Relaxed structures from a DFT study of Al on As's site in AlAs (F-43m)

They can include metastable forms and reference structures, such as a clean host or a free molecule. Learned potentials proposed many of the starting structures, and made any amorphous part.

A periodic cell (Al109As107, charge -2), relaxed in HSE06:
216
Lattice="0 0 17.0359 0 17.0361 0 -17.0361 0 0" pbc="T T T"
Al -11.35 0.007 -0.001
Al -5.678 -0.001 -0.001
Al -14.198 2.84 -0.002
Al -8.525 2.832 -0.001
Al -2.837 2.848 0.002
Al -11.358 5.68 -0.002
Al -5.695 5.662 0.012
Al -0.001 5.706 0.001
Al -14.224 8.519 0.001
Al -8.509 8.52 0.002
Al -2.831 8.526 0.009
Al -0.008 11.349 0.009
Al -11.366 11.355 0.002
Al -5.651 11.357 0.001
Al -14.18 14.213 0.012
Al -8.517 14.196 -0.001
Al -2.838 14.169 0.001
Al -0.002 17.027 0.002
As -15.617 1.42 1.42
As -9.938 1.42 1.42
As -4.258 1.419 1.42
As -12.757 4.239 1.418
As -7.118 4.239 1.421
As -1.42 4.269 1.42
As -15.586 7.068 1.438
As -9.938 7.099 1.42
As -4.289 7.068 1.401
As -12.787 9.938 1.42
As -7.088 9.938 1.42
Al -1.419 9.937 1.42
As -15.586 12.807 1.401
As -9.937 12.776 1.42
As -4.289 12.807 1.438
As -12.757 15.636 1.421
As -7.118 15.636 1.418
As -1.419 15.606 1.42
Al -14.198 -0.001 2.841
Al -8.525 0.007 2.841
Al -11.35 2.832 2.841
Al -5.678 2.84 2.841
Al -0.002 2.848 2.837
Al -14.18 5.662 2.827
Al -8.517 5.68 2.841
Al -2.839 5.706 2.839
Al -11.366 8.52 2.837
Al -5.651 8.519 2.839
Al -0.008 8.526 2.832
Al -2.831 11.349 2.831
Al -14.224 11.357 2.839
Al -8.509 11.355 2.837
Al -11.358 14.196 2.841
Al -5.695 14.213 2.827
Al -0.001 14.169 2.839
Al -2.837 17.027 2.837
As -12.775 1.419 4.262
As -7.1 1.42 4.262
As -1.419 1.42 4.258
As -15.612 4.258 4.263
As -9.937 4.257 4.262
As -4.256 4.26 4.256
As -12.776 7.094 4.263
As -7.097 7.101 4.256
As -1.401 7.068 4.29
As -15.586 9.919 4.29
As -9.938 9.938 4.258
As -4.289 9.956 4.29
As -12.778 12.774 4.256
As -7.099 12.781 4.263
As -1.438 12.807 4.29
As -15.619 15.615 4.256
As -9.938 15.618 4.262
As -4.263 15.617 4.263
Al -17.034 -0.001 5.678
Al -11.359 -0.002 5.679
Al -5.677 -0.001 5.677
Al -14.198 2.84 5.677
Al -8.516 2.841 5.679
Al -2.841 2.84 5.678
Al -11.358 5.68 5.677
Al -5.675 5.682 5.675
Al -0.012 5.662 5.695
Al -14.18 8.53 5.695
Al -8.517 8.516 5.678
Al -2.839 8.519 5.651
Al -5.695 11.345 5.695
Al -11.358 11.359 5.678
Al 0 11.357 5.652
Al -14.2 14.193 5.675
Al -8.517 14.195 5.677
Al -2.827 14.213 5.695
As -15.613 1.419 7.1
As -9.938 1.42 7.099
As -4.262 1.42 7.1
As -1.421 4.239 7.118
As -12.776 4.258 7.099
As -7.097 4.26 7.098
As -15.612 7.094 7.1
As -9.937 7.095 7.1
As -4.256 7.101 7.098
As -12.757 9.939 7.118
As -7.118 9.936 7.118
As -1.42 9.938 7.089
As -15.619 12.774 7.098
As -9.938 12.78 7.1
As -4.263 12.781 7.1
As -12.778 15.615 7.098
As -7.099 15.617 7.099
As -1.418 15.636 7.118
Al -14.196 -0.002 8.517
Al -8.517 -0.001 8.517
Al -2.84 0.007 8.525
Al -11.358 2.84 8.517
Al -5.679 2.841 8.517
Al 0.002 2.832 8.525
Al -14.198 5.68 8.517
Al -8.516 5.678 8.517
Al -2.841 5.68 8.517
Al -11.35 8.517 8.525
Al -5.678 8.516 8.517
Al -0.002 8.52 8.509
Al -14.198 11.359 8.517
Al -8.525 11.358 8.525
Al -2.837 11.355 8.51
Al -17.034 14.196 8.517
Al -11.359 14.197 8.517
Al -5.677 14.195 8.517
As -12.776 1.42 9.938
As -7.099 1.419 9.938
As -1.42 1.42 9.938
As -15.613 4.257 9.938
As -9.938 4.258 9.938
As -4.262 4.257 9.938
As -12.775 7.095 9.938
As -7.1 7.095 9.938
As -1.419 7.099 9.938
As -15.617 9.938 9.938
As -9.938 9.938 9.938
As -4.258 9.938 9.938
As -12.775 12.78 9.938
As -7.1 12.78 9.938
As -1.419 12.776 9.938
As -15.613 15.618 9.938
As -9.938 15.617 9.938
As -4.262 15.618 9.938
Al -11.358 -0.001 11.358
Al -5.679 -0.002 11.359
Al 0.001 0.007 11.35
Al -14.196 2.841 11.359
Al -8.517 2.84 11.358
Al -2.84 2.832 11.35
Al -17.034 5.68 11.358
Al -11.359 5.678 11.359
Al -5.677 5.68 11.358
Al -14.198 8.516 11.358
Al -8.525 8.517 11.35
Al -2.837 8.52 11.366
Al -11.35 11.358 11.35
Al -5.678 11.359 11.359
Al -0.002 11.355 11.366
Al -14.198 14.195 11.358
Al -8.516 14.197 11.359
Al -2.841 14.196 11.359
As -15.613 1.42 12.776
As -9.938 1.419 12.777
As -4.262 1.419 12.776
As -1.418 4.239 12.758
As -12.778 4.26 12.778
As -7.099 4.258 12.777
As -15.619 7.101 12.778
As -9.938 7.095 12.776
As -4.263 7.094 12.776
As -12.757 9.936 12.758
As -7.118 9.939 12.757
As -1.419 9.938 12.787
As -15.612 12.781 12.776
As -9.937 12.78 12.776
As -4.256 12.774 12.778
As -12.776 15.617 12.777
As -7.097 15.615 12.778
As -1.421 15.636 12.757
Al -14.198 -0.001 14.198
Al -8.516 -0.002 14.196
Al -2.841 -0.001 14.198
Al -17.034 2.84 14.198
Al -11.359 2.841 14.196
Al -5.677 2.84 14.198
Al -14.2 5.682 14.201
Al -8.517 5.68 14.198
Al -2.827 5.662 14.181
Al -11.358 8.516 14.198
Al -5.695 8.53 14.181
Al 0 8.519 14.224
Al -14.18 11.345 14.181
Al -8.517 11.359 14.198
Al -2.838 11.356 14.224
Al -11.358 14.195 14.198
Al -5.675 14.193 14.201
Al -0.012 14.213 14.181
As -12.775 1.42 15.614
As -7.1 1.419 15.614
As -1.419 1.419 15.618
As -15.619 4.26 15.619
As -9.938 4.257 15.614
As -4.263 4.257 15.613
As -12.778 7.101 15.619
As -7.099 7.094 15.612
As -1.438 7.068 15.586
As -9.937 9.938 15.618
As -4.289 9.919 15.586
As -15.586 9.956 15.586
As -12.775 12.781 15.612
As -7.097 12.774 15.619
As -1.401 12.807 15.586
As -15.612 15.617 15.612
As -9.937 15.618 15.614
As -4.256 15.615 15.619

A periodic cell (Al109As107, charge -1, net moment 1 μB), relaxed in HSE06:
216
Lattice="0 0 17.0359 0 17.0361 0 -17.0361 0 0" pbc="T T T"
Al -5.681 0.003 0.002
Al -8.526 2.837 0.007
Al -2.843 2.843 -0.001
Al -11.359 5.671 0.007
Al -5.681 5.681 0.003
Al -0.003 5.682 0.001
Al -14.193 8.515 0.001
Al -8.515 8.515 0.004
Al -2.837 8.526 0.007
Al -11.354 11.354 -0.001
Al -5.671 11.359 0.007
Al -8.515 14.193 0.002
As -9.946 1.415 1.423
As -4.262 1.423 1.419
As -15.642 1.455 1.371
As -12.781 4.251 1.423
As -7.103 4.259 1.42
As -1.424 4.263 1.419
As -15.616 7.098 1.421
As -9.937 7.094 1.42
As -4.26 7.103 1.419
As -12.773 9.934 1.419
As -7.094 9.937 1.42
As -1.415 9.946 1.423
As -15.591 12.741 1.37
As -9.934 12.773 1.419
As -4.251 12.781 1.423
As -12.744 15.592 1.373
As -7.098 15.616 1.422
As -1.454 15.64 1.372
Al -16.98 14.25 2.714
Al -14.251 16.985 2.715
Al -2.83 0.017 2.848
Al -5.682 2.842 2.84
Al -0.017 2.832 2.848
Al -14.202 5.672 2.843
Al -8.524 5.672 2.842
Al -2.842 5.683 2.84
Al -17.031 8.525 2.843
Al -11.355 8.514 2.84
Al -5.672 8.525 2.842
Al -14.18 11.366 2.848
Al -8.514 11.355 2.84
Al -11.366 14.18 2.849
Al -5.671 14.202 2.843
Al -8.525 17.031 2.843
Al -11.388 2.809 2.856
Al -2.808 11.388 2.855
As -12.834 1.363 4.234
As -1.362 12.834 4.233
As -7.101 1.419 4.259
As -1.466 1.466 4.28
As -9.95 4.247 4.255
As -15.622 4.252 4.26
As -4.283 4.283 4.258
As -12.778 7.096 4.259
As -7.098 7.098 4.254
As -1.419 7.101 4.259
As -15.611 9.945 4.26
As -9.914 9.914 4.258
As -4.247 9.95 4.254
As -12.731 12.731 4.28
As -7.095 12.778 4.259
As -9.945 15.611 4.26
As -4.251 15.622 4.26
Al -15.618 15.615 4.378
Al -5.674 0.002 5.679
Al -0.039 0.046 5.716
Al -14.217 2.808 5.678
Al -8.526 2.835 5.679
Al -2.869 2.87 5.679
Al -11.362 5.671 5.679
Al -5.69 5.69 5.681
Al -0.002 5.675 5.679
Al -14.194 8.522 5.679
Al -8.507 8.507 5.681
Al -2.835 8.526 5.679
Al -11.327 11.327 5.679
Al -17.016 11.39 5.677
Al -5.67 11.362 5.678
Al -14.155 14.153 5.717
Al -8.522 14.194 5.679
Al -2.805 14.217 5.676
Al -11.39 17.016 5.678
As -9.951 1.411 7.086
As -4.266 1.427 7.106
As -15.638 1.459 7.15
As -12.785 4.246 7.086
As -7.105 4.26 7.096
As -1.427 4.267 7.106
As -15.616 7.098 7.096
As -9.936 7.092 7.096
As -4.26 7.105 7.096
As -12.77 9.93 7.106
As -7.091 9.937 7.096
As -1.411 9.951 7.086
As -15.594 12.74 7.148
As -9.93 12.77 7.106
As -4.245 12.786 7.086
As -12.741 15.594 7.148
As -7.098 15.616 7.096
As -1.454 15.64 7.146
Al -8.525 0 8.511
Al -2.865 0.001 8.547
Al -11.364 2.833 8.512
Al -5.686 2.842 8.518
Al -0.001 2.867 8.549
Al -14.197 5.672 8.512
Al -8.521 5.676 8.519
Al -2.842 5.686 8.518
Al -11.354 8.51 8.518
Al -5.676 8.521 8.519
Al 0 8.525 8.511
Al -14.196 11.33 8.548
Al -8.51 11.355 8.518
Al -2.833 11.364 8.512
Al -17.032 14.2 8.505
Al -11.331 14.196 8.548
Al -5.672 14.197 8.511
Al -14.2 17.033 8.506
As -12.779 1.417 9.938
As -7.108 1.422 9.935
As -1.429 1.429 9.948
As -9.942 4.255 9.934
As -4.264 4.264 9.936
As -12.774 7.089 9.935
As -7.098 7.098 9.936
As -1.422 7.108 9.935
As -9.932 9.932 9.936
As -4.255 9.942 9.934
As -12.767 12.767 9.948
As -7.089 12.775 9.934
As -1.417 12.78 9.937
As -15.616 15.616 9.938
As -15.616 4.283 9.96
As -15.617 9.914 9.96
As -9.914 15.617 9.959
As -4.282 15.616 9.959
Al -11.356 0.001 11.356
Al -5.695 0.003 11.362
Al -0.001 0.002 11.352
Al -14.195 2.841 11.356
Al -8.523 2.84 11.356
Al -2.846 2.846 11.36
Al -11.357 5.674 11.356
Al -5.68 5.681 11.358
Al -0.003 5.695 11.363
Al -14.193 8.502 11.363
Al -8.516 8.516 11.358
Al -2.84 8.523 11.356
Al -11.35 11.35 11.36
Al -5.674 11.357 11.356
Al -0.001 11.356 11.356
Al -14.195 14.195 11.352
Al -8.501 14.193 11.362
Al -2.841 14.195 11.356
As -15.617 1.422 12.775
As -9.938 1.421 12.779
As -4.272 1.427 12.774
As -12.775 4.259 12.779
As -7.102 4.26 12.776
As -1.427 4.272 12.774
As -15.616 7.098 12.784
As -9.936 7.095 12.777
As -4.26 7.102 12.776
As -12.77 9.925 12.774
As -7.095 9.937 12.776
As -1.421 9.938 12.778
As -15.615 12.775 12.774
As -9.925 12.77 12.774
As -4.259 12.776 12.779
As -12.774 15.615 12.774
As -7.098 15.616 12.783
As -1.422 15.618 12.774
Al -14.197 0 14.193
Al -8.515 0.001 14.194
Al -2.849 0.004 14.185
Al -11.359 2.838 14.198
Al -5.685 2.843 14.201
Al -0.004 2.849 14.185
Al -14.195 5.682 14.194
Al -8.52 5.677 14.199
Al -2.843 5.685 14.2
Al -11.354 8.512 14.201
Al -5.677 8.52 14.199
Al -0.001 8.515 14.193
Al -14.193 11.348 14.185
Al -8.512 11.354 14.201
Al -2.838 11.359 14.197
Al -11.348 14.193 14.185
Al -5.682 14.195 14.194
Al 0 14.197 14.193
As -12.777 1.419 15.615
As -7.104 1.423 15.62
As -1.434 1.434 15.593
As -15.623 4.274 15.602
As -9.939 4.257 15.619
As -4.264 4.264 15.617
As -12.774 7.093 15.62
As -7.098 7.098 15.616
As -1.423 7.104 15.619
As -15.61 9.922 15.601
As -9.932 9.933 15.617
As -4.257 9.94 15.618
As -12.763 12.763 15.593
As -7.093 12.774 15.62
As -1.419 12.777 15.614
As -15.616 15.616 15.611
As -9.923 15.61 15.602
As -4.274 15.623 15.602
Al -0.016 0.014 17.01
Al -14.205 2.855 17.016
Al -17.028 11.341 17.015
Al -14.182 14.181 17.01
Al -2.855 14.205 17.016
Al -11.342 17.028 17.017

A periodic cell (Al109As107, charge +1, net moment 3 μB), relaxed in HSE06:
216
Lattice="0 0 17.0359 0 17.0361 0 -17.0361 0 0" pbc="T T T"
Al -11.361 0.003 -0.001
Al -5.677 0.023 0.001
Al -8.521 2.843 -0.001
Al -17.033 5.675 -0.001
Al -14.193 8.515 -0.001
Al -2.84 8.494 0.001
Al -17.012 11.358 0.001
Al -8.542 14.196 0.001
As -15.607 1.428 1.424
As -9.947 1.429 1.416
As -4.259 1.431 1.42
As -12.777 4.259 1.42
As -7.101 4.259 1.42
As -1.417 4.259 1.42
As -15.607 7.089 1.416
As -9.947 7.089 1.424
As -4.259 7.087 1.42
As -12.777 9.935 1.42
As -7.124 9.912 1.439
As -1.394 9.912 1.401
As -15.605 12.777 1.42
As -9.949 12.777 1.42
Al -4.259 12.777 1.42
As -12.777 15.619 1.42
As -7.124 15.642 1.401
As -1.394 15.642 1.439
Al -14.193 0.003 2.841
Al -8.539 0.021 2.848
Al -2.84 0.023 2.838
Al -17.033 2.843 2.841
Al -11.362 2.844 2.843
Al -5.682 2.846 2.843
Al -14.192 5.674 2.843
Al -8.521 5.675 2.841
Al -2.836 5.672 2.843
Al -17.014 8.496 2.848
Al -11.361 8.515 2.841
Al -5.677 8.494 2.838
Al -14.19 11.354 2.843
Al -8.541 11.358 2.838
Al -17.012 14.195 2.838
Al -11.364 14.2 2.843
Al -2.718 11.236 2.96
Al -5.799 14.318 2.96
As -12.777 1.421 4.261
As -7.099 1.423 4.26
As -1.416 1.424 4.262
As -15.615 4.259 4.261
As -9.939 4.259 4.261
As -4.259 4.259 4.262
As -12.777 7.097 4.261
As -7.101 7.094 4.262
As -1.418 7.095 4.26
As -15.613 9.936 4.26
As -9.942 9.934 4.262
As -4.278 9.912 4.285
As -12.777 12.777 4.262
As -7.124 12.758 4.285
As -1.394 12.796 4.285
As -15.612 15.62 4.262
As -9.941 15.617 4.26
As -4.24 15.642 4.285
Al -17.034 0.002 5.681
Al -11.36 0.004 5.683
Al -5.687 0.021 5.7
Al -14.196 2.84 5.681
Al -8.522 2.842 5.683
Al -2.838 2.843 5.682
Al -17.032 5.676 5.683
Al -11.358 5.678 5.681
Al -5.68 5.675 5.682
Al -14.194 8.514 5.683
Al -8.52 8.516 5.681
Al -2.831 8.496 5.7
Al -17.014 11.349 5.7
Al -11.361 11.356 5.682
Al -5.677 11.358 5.702
Al -14.193 14.198 5.682
Al -8.539 14.205 5.7
Al -2.84 14.195 5.702
As -15.616 1.42 7.099
As -9.938 1.42 7.099
As -4.255 1.429 7.107
As -12.777 4.259 7.099
As -7.1 4.259 7.1
As -1.418 4.259 7.1
As -15.615 7.097 7.099
As -9.938 7.098 7.099
As -4.263 7.089 7.108
As -12.777 9.936 7.1
As -7.101 9.934 7.103
As -1.418 9.936 7.102
As -15.607 12.781 7.108
As -9.947 12.773 7.107
As -4.259 12.777 7.11
As -12.777 15.618 7.1
As -7.099 15.617 7.102
As -1.416 15.62 7.103
Al -14.196 0.002 8.519
Al -8.522 0.004 8.521
Al -2.838 0.003 8.522
Al -17.033 2.84 8.519
Al -11.358 2.84 8.519
Al -5.682 2.844 8.523
Al -14.195 5.677 8.519
Al -8.52 5.678 8.519
Al -2.836 5.674 8.522
Al -17.032 8.514 8.521
Al -11.358 8.515 8.519
Al -5.68 8.515 8.522
Al -14.192 11.354 8.522
Al -8.521 11.356 8.522
Al -2.836 11.354 8.525
Al -17.033 14.198 8.522
Al -11.362 14.2 8.523
Al -5.682 14.2 8.525
As -12.777 1.42 9.938
As -7.1 1.421 9.938
As -1.418 1.421 9.938
As -15.615 4.259 9.938
As -9.938 4.259 9.938
As -4.259 4.259 9.938
As -12.777 7.097 9.938
As -7.1 7.097 9.938
As -1.418 7.097 9.938
As -15.615 9.936 9.938
As -9.939 9.936 9.938
As -4.259 9.935 9.938
As -12.777 12.777 9.938
As -7.101 12.777 9.938
As -1.417 12.777 9.938
As -15.615 15.618 9.938
As -9.939 15.618 9.938
As -4.259 15.619 9.938
Al -17.032 0.004 11.355
Al -11.358 0.002 11.357
Al -5.68 0.003 11.353
Al -14.195 2.84 11.356
Al -8.52 2.84 11.357
Al -2.836 2.844 11.353
Al -17.033 5.678 11.357
Al -11.358 5.677 11.356
Al -5.682 5.674 11.353
Al -14.196 8.515 11.357
Al -8.522 8.514 11.355
Al -2.838 8.515 11.354
Al -17.033 11.356 11.354
Al -11.362 11.354 11.353
Al -5.682 11.354 11.351
Al -14.192 14.2 11.353
Al -8.521 14.198 11.354
Al -2.836 14.2 11.351
As -15.615 1.42 12.776
As -9.938 1.42 12.777
As -4.263 1.429 12.768
As -12.777 4.259 12.776
As -7.1 4.259 12.775
As -1.418 4.259 12.775
As -15.616 7.098 12.777
As -9.938 7.097 12.776
As -4.255 7.089 12.768
As -12.777 9.936 12.775
As -7.099 9.936 12.774
As -1.416 9.934 12.773
As -15.607 12.773 12.768
As -9.947 12.781 12.768
As -4.259 12.777 12.766
As -12.777 15.618 12.776
As -7.101 15.62 12.773
As -1.418 15.617 12.774
Al -14.194 0.004 14.193
Al -8.52 0.002 14.195
Al -2.831 0.021 14.175
Al -17.032 2.842 14.193
Al -11.358 2.84 14.194
Al -5.68 2.843 14.194
Al -14.196 5.678 14.194
Al -8.522 5.676 14.193
Al -2.838 5.675 14.194
Al -17.034 8.516 14.195
Al -11.36 8.514 14.193
Al -5.687 8.496 14.175
Al -8.539 11.349 14.175
Al -14.193 11.356 14.194
Al -2.84 11.358 14.173
Al -17.014 14.205 14.175
Al -11.361 14.198 14.194
Al -5.677 14.195 14.173
As -12.777 1.421 15.615
As -7.101 1.424 15.613
As -1.418 1.423 15.615
As -15.615 4.259 15.615
As -9.939 4.259 15.615
As -4.259 4.259 15.614
As -12.777 7.097 15.615
As -7.099 7.095 15.615
As -1.416 7.094 15.613
As -15.612 9.934 15.613
As -9.941 9.936 15.615
As -4.24 9.912 15.59
As -12.777 12.777 15.614
As -7.124 12.796 15.59
As -1.394 12.758 15.59
As -15.613 15.617 15.615
As -9.942 15.62 15.613
As -4.278 15.642 15.59
Al -5.8 11.236 16.915
Al -2.718 14.317 16.915
Al -17.014 0.021 17.027
Al -14.192 2.844 17.033
Al -2.836 2.846 17.033
Al -11.362 5.674 17.033
Al -5.682 5.672 17.033
Al -8.539 8.496 17.027
Al -11.364 11.354 17.033
Al -14.19 14.2 17.033

A periodic cell (Al109As107, charge +2, net moment 2 μB), relaxed in HSE06:
216
Lattice="0 0 17.0359 0 17.0361 0 -17.0361 0 0" pbc="T T T"
Al -5.716 0.001 -0.001
Al -2.853 2.891 0.018
Al 0.001 11.32 -0.001
Al -14.145 14.183 0.018
As -9.936 1.424 1.42
As -4.308 1.467 1.392
As -12.772 4.264 1.43
As -7.114 4.276 1.413
As -1.422 4.286 1.422
As -15.612 7.1 1.42
As -9.938 7.098 1.418
As -4.263 7.101 1.418
As -12.76 9.922 1.413
As -7.102 9.934 1.422
As -1.417 9.921 1.417
As -15.569 12.728 1.393
As -9.935 12.773 1.418
As -4.271 12.765 1.437
As -12.75 15.614 1.422
As -7.115 15.619 1.417
As -15.604 1.432 1.478
Al -1.727 15.309 1.727
Al -8.527 0.006 2.844
Al -11.348 2.844 2.843
Al -14.192 5.688 2.843
Al -8.524 5.689 2.844
Al -2.849 5.696 2.849
Al -17.03 8.509 2.844
Al -11.347 8.512 2.844
Al -5.681 8.517 2.84
Al -2.833 11.325 2.833
Al -8.519 11.355 2.84
Al -11.34 14.187 2.849
Al -5.711 14.203 2.833
Al -5.716 2.879 2.854
Al -0.018 2.891 2.853
Al -14.157 11.32 2.854
Al -14.145 17.018 2.853
Al -2.994 0.217 2.995
Al -16.819 14.041 2.995
As -12.768 1.427 4.266
As -7.104 1.424 4.259
As -1.392 1.467 4.308
As -15.608 4.268 4.266
As -9.936 4.263 4.262
As -4.262 4.268 4.263
As -12.773 7.1 4.262
As -7.099 7.102 4.26
As -1.418 7.101 4.263
As -15.612 9.932 4.259
As -9.933 9.937 4.26
As -4.26 9.938 4.26
As -12.768 12.774 4.263
As -7.098 12.776 4.26
As -1.437 12.765 4.271
As -15.569 15.644 4.308
As -9.935 15.618 4.263
As -4.271 15.599 4.271
Al -11.349 0.002 5.685
Al -5.701 0.022 5.702
Al 0.001 0.001 5.716
Al -14.193 2.843 5.685
Al -8.522 2.847 5.687
Al -2.854 2.879 5.716
Al -17.034 5.687 5.685
Al -11.356 5.68 5.684
Al -5.685 5.688 5.685
Al -14.189 8.514 5.687
Al -8.517 8.519 5.682
Al -2.84 8.517 5.681
Al -17.014 11.334 5.702
Al -11.348 11.351 5.685
Al -5.679 11.356 5.68
Al -14.157 14.182 5.716
Al -8.519 14.196 5.681
Al -2.833 14.203 5.711
As -15.61 1.426 7.107
As -9.937 1.424 7.102
As -4.259 1.424 7.104
As -12.776 4.26 7.101
As -7.099 4.263 7.1
As -1.413 4.276 7.114
As -15.612 7.098 7.102
As -9.936 7.099 7.099
As -4.26 7.102 7.099
As -12.773 9.937 7.099
As -7.097 9.939 7.097
As -1.422 9.934 7.102
As -15.612 12.777 7.104
As -9.933 12.776 7.099
As -4.26 12.776 7.098
As -12.76 15.623 7.114
As -7.102 15.614 7.102
As -1.417 15.619 7.115
Al -14.19 0.002 8.524
Al -8.521 0.005 8.522
Al -2.844 0.006 8.527
Al -17.034 2.846 8.524
Al -11.358 2.843 8.522
Al -5.686 2.847 8.522
Al -14.193 5.678 8.522
Al -8.52 5.681 8.52
Al -2.844 5.689 8.524
Al -17.031 8.514 8.522
Al -11.355 8.516 8.52
Al -5.682 8.519 8.517
Al -14.189 11.349 8.522
Al -8.517 11.354 8.517
Al -2.84 11.355 8.519
Al -17.03 14.192 8.527
Al -11.347 14.192 8.524
Al -5.681 14.196 8.519
As -12.778 1.422 9.942
As -7.102 1.424 9.937
As -1.42 1.424 9.936
As -15.614 4.258 9.942
As -9.939 4.26 9.939
As -4.262 4.263 9.936
As -12.776 7.097 9.939
As -7.099 7.099 9.937
As -1.418 7.098 9.938
As -15.612 9.934 9.938
As -9.936 9.937 9.937
As -4.26 9.937 9.934
As -12.773 12.774 9.936
As -7.099 12.776 9.933
As -1.418 12.773 9.935
As -15.612 15.616 9.936
As -9.938 15.618 9.938
As -4.263 15.618 9.935
Al -17.032 0.004 11.341
Al -5.685 0.002 11.349
Al -2.843 2.844 11.348
Al -2.844 8.512 11.347
Al -17.034 11.351 11.349
Al -5.685 11.351 11.348
Al -14.192 14.193 11.348
Al -8.524 14.192 11.347
Al -2.849 14.187 11.34
Al -11.355 0.004 11.355
Al -14.194 2.842 11.359
Al -8.522 2.843 11.358
Al -17.032 5.681 11.355
Al -11.357 5.679 11.357
Al -5.684 5.68 11.356
Al -14.193 8.514 11.357
Al -8.52 8.516 11.355
Al -11.356 11.352 11.356
As -15.621 1.414 12.78
As -9.942 1.422 12.778
As -4.266 1.427 12.768
As -12.778 4.258 12.778
As -7.101 4.26 12.776
As -1.43 4.264 12.772
As -15.614 7.094 12.777
As -9.939 7.097 12.776
As -4.262 7.1 12.773
As -12.776 9.935 12.776
As -7.099 9.937 12.773
As -1.413 9.922 12.76
As -15.608 12.77 12.768
As -9.936 12.774 12.773
As -4.262 12.774 12.768
As -12.772 15.606 12.772
As -7.114 15.623 12.76
As -1.422 15.614 12.75
Al -0.018 14.183 14.145
Al -2.853 17.018 14.145
Al -14.174 0.005 14.174
Al -8.524 0.002 14.19
Al -11.358 2.842 14.194
Al -5.685 2.843 14.193
Al -17.031 2.862 14.174
Al -14.194 5.677 14.194
Al -8.522 5.678 14.193
Al -2.843 5.688 14.192
Al -17.034 8.512 14.19
Al -11.358 8.514 14.193
Al -5.686 8.514 14.189
Al -8.522 11.35 14.189
Al -2.853 11.32 14.157
Al -14.193 11.351 14.193
Al -11.348 14.193 14.192
Al -5.716 14.182 14.157
As -12.78 1.414 15.621
As -7.107 1.426 15.61
As -1.478 1.432 15.604
As -15.621 4.256 15.622
As -9.942 4.258 15.614
As -4.266 4.268 15.608
As -12.778 7.094 15.614
As -7.102 7.098 15.612
As -1.42 7.1 15.612
As -15.61 9.929 15.61
As -9.937 9.934 15.612
As -4.259 9.932 15.612
As -1.392 12.728 15.569
As -12.768 12.77 15.608
As -7.104 12.777 15.612
As -15.604 15.558 15.604
As -9.936 15.616 15.612
As -4.308 15.644 15.569
Al -16.758 0.278 16.758
Al -2.994 14.042 16.818
Al -11.341 0.004 17.032
Al -8.524 2.846 17.034
Al -14.174 2.862 17.031
Al -17.032 5.695 17.032
Al -11.355 5.681 17.032
Al -5.685 5.687 17.034
Al -14.19 8.512 17.034
Al -8.521 8.514 17.031
Al -2.844 8.509 17.03
Al -5.701 11.334 17.014
Al -11.349 11.351 17.034
Al -8.527 14.192 17.03
